First-principles data

compound	space group	case	method	remark	result
HfNb2B4	Immm	(010)-oriented surface, 8.3 Å slab	rMS-RPBEl	doubtful: it includes the strain energy of another functional's geometry	surface energy 3.91 J/m²
Mo3Co3Al2	R32	-	r²SCAN	-	a 6.957 Å; cell length c 7.577 Å